Calculated properties

An O atom (bonded to 1 In and 3 Zn; 3.20 Å from the defect) at an O vacancy holding two H (charge 0; as two H on metals; the missing O was bonded to 2 In and 2 Zn; nearest metals Zn at 1.9 Å, In at 2.2 Å, In at 2.5 Å, Zn at 2.7 Å and Zn at 3.6 Å) in amorphous indium-zinc oxide (1:5 In:Zn) was studied in LAK on r2SCAN geometries (remark: such values missed their lab check; a learned potential made the glass; the sign means little, as η is near 1), where its electric quadrupole coupling constant C_Q of the O-17 nucleus equals -1.44 MHz.
Within r2SCAN+rVV10//rev-vdW-DF2, the dissociation of adsorbed Ti(CH3)Cl3 into adsorbed Ti(CH3)Cl2 and Cl on the Si/Ti-terminated Ti5Si3(0001) surface (remark: the same calculation in rev-vdW-DF2 missed its lab check; run without spin, with rev-vdW-DF2's change with spin added; the program warned about an electronic state; it probably has a faster way to split) is found to have an ETS − EIS, with the adsorbed reactant as initial state of 0.13 eV and a transition-state energy relative to the gas-phase reactant of -2.87 eV.
wurtzite-structure GaN containing 8.33 at.% beryllium and 8.33 at.% silicon relative to total cations (zero stress, single Ga40Be4Si4N48 SQS, lowest-energy unconstrained switching path found, 48 f.u. reversed) was studied in r2SCAN (remark: not checked against measurements), where its ferroelectric switching barrier equals 99.1 meV per formula unit.
An iron-for-indium substitution in zinc-blende InP (charge -1, spin 2, about D2d symmetry, nucleus: P with 4 In at 2.56 to 2.57 Å, 6.42 Å from the atom with the most spin, mean of 8 alike) was studied in DD-PBE0 on HSE06 geometries, where its ∫(ρ↑ − ρ↓) dV over the atom's Voronoi cell equals 0.007 electrons.
atomic Co adsorbed on Al/Co-terminated CoAl(110) precovered with 2.2 I per nm² (0.91 nm² cell) was studied in optB88-vdW//rev-vdW-DF2 (remark: the same calculation in rev-vdW-DF2 missed its lab check on clean surfaces), where its formation energy relative to Co(s) equals 0.97 eV.
the combined attack of HF and H3O⁺ in water that cleaves the Ge–N bond of the oxidized germanium nitride surface model GeF3-NH2 (3 additional explicit water molecules, 1 M preassociated etchant, associative pathway) was studied in r2SCAN-D4/SMD//B3LYP-D4 (remark: this method missed its lab check; the change with temperature is unreliable), where its log10 of the Eyring rate constant per bond (s⁻¹) at 80 °C and 1 M preassociated etchant equals -1.6.
an additional Cl atom in a-Ti42C17N41 (in one cell, at the highest saddle of the easiest endless path, with nearby atoms C 1.89, Ti 2.39, Ti 2.48, Ti 2.63, Ti 2.98, Ti 3.04 Å away) was studied in r2SCAN (remark: a learned potential made the glass; no mode is imaginary here, as the unstable one also moves the host), where its vibrational frequency ν_min of Cl (lowest of 3 modes, fixed host) equals 210 1/cm, its ν2 of Cl (fixed host, ν1 ≤ ν2 ≤ ν3) equals 264 1/cm and its ω_max of the three Cl vibrational modes in the frozen-host approximation equals 314 1/cm.
TS1 for Ti–O bond cleavage in TiF3-OTi(OH)3 (TiO2 cluster model) by aqueous HF2⁻ (3 further explicit waters, etchant at 1 mol/L, a path on which the metal first binds the new group; at this point: Ti-F forms and H transfer) was studied in B3LYP-D4/C-PCM, where its imag. freq. (abs. value) equals 90 1/cm, its Ti···F distance for the bond being formed equals 2.845 Å and its ∠(incoming group···central atom–leaving group) equals 73 °.
Hafnium diffusing by the vacancy mechanism in RhSi (space group Pnma) (at a Rh lattice site with a paired Rh vacancy, cell axes ordered b < a < c) was studied in optB86b-vdW on r2SCAN geometries (remark: the same calculation in r2SCAN missed its lab check; may not be converged with the cell's size; an upper bound), where its Ea for diffusion at constant cv equals 2.39 eV.
Hf on Bi's site in rhombohedral Bi2Se3 (space group R-3m) was studied in HSE06, where its closest hafnium–selenium distance, charge state +1 equals 2.67 Å and its displacement of Hf from the lattice site in charge state +1 equals 0.20 Å.
Within r2SCAN+rVV10, an Ga3≡N• dangling bond near the Al2SiO5/GaN(0001) interface (1.1 Å into the GaN from interface 2, the N face, (000-1), of GaN against Al2SiO5, total charge 0, reaction: N• + H2 → N-H + H) (remark: one path at one site in one model; not checked against measurements) is found to have a total-energy change from separated reactants to separated products of -0.17 eV.
The etch step (*O)3Si(CH3) + HF(g) + H2O(g) → (*O)2SiF(CH3) + *OH + H2O(g) (HF breaking the Si-O back bond, with H2O as the proton's relay) on α-cristobalite SiO2(101) with 4.9 × 10¹⁴ Si-CH3 cm⁻² (simulation cell of 1.63 nm²) was studied in r2SCAN+rVV10, where its d(Si–F) of the new bond in the product equals 1.62 Å and its d(O–H) of the new bond in the product equals 0.96 Å.
The ligand transfer F* + SnCl4 → Cl* + SnFCl3, which hands Cl to a top Al atom (originally bonded to 3 O and 3 F) on fluorinated α-Al2O3(0001), θ(F) = 15.3 nm⁻² (surface area of 1.37 nm² per cell) was studied in r2SCAN+rVV10, where its ΔZPE of activation from the adsorbed state equals -0.01 eV, its zero-point contribution to the energy of the transition state above the separated reactants equals 0.00 eV and its zero-point vibrational energy correction to the adsorption energy before reaction equals 0.01 eV.
Within PBEsol (partly with r2SCAN force constants) + T-matrix and Boltzmann transport, a zinc interstitial defect in monoclinic Ga2O3 (q = +2, defect density 1×10²⁰ cm⁻³, without phonon-carrier scattering) (remark: the same calculation in r2SCAN missed its lab check on dopants that give free carriers; the defect's scattering is probably a little low) is found to have an average phonon-defect scattering rate at 1.5 THz due to force-constant changes only of 6.5 ns⁻¹, an average phonon-defect scattering rate at 2 THz due to force-constant changes only of 38 ns⁻¹, an average phonon-defect scattering rate at 3 THz due to force-constant changes only of 150 ns⁻¹, an average phonon-defect scattering rate at 4 THz due to force-constant changes only of 130 ns⁻¹ and an average phonon-defect scattering rate at 6 THz due to force-constant changes only of 170 ns⁻¹.
CH2CO* on NiSi(010) (Ni/Si termination, cell with b < a < c) was studied in r2SCAN+rVV10//rev-vdW-DF2 (remark: the same calculation in rev-vdW-DF2 missed its lab check), where its adsorbate binding energy (negative = attractive) equals -2.95 eV and its E_f [CH4(g)/H2O(g)/H2(g) reference] equals 1.34 eV.
a threefold-coordinated Si atom (two Si neighbors, one O neighbor, one dangling bond) near the substrate interface in Si(001)/SiO2/HfO2 model 2 (0.5 Å into the Si from interface 1, the upper (001) face of Si against SiO2, total charge -1, reaction: Si-H + H in a bond of the channel → bare Si + H2) was studied in HSE06 + transition-state theory with a kT/h prefactor (remark: one path at one site in one model; the bonds that change differ from those named; an end point may not be fully relaxed; the products have a lower arrangement; this method missed its lab check), where its decadic logarithm of the ZPVE-corrected rate constant of the reverse reaction in s⁻¹ at 125 °C equals 0.8 and its decadic logarithm of the ZPVE-corrected rate constant of the reverse reaction in s⁻¹ at 400 °C equals 6.0.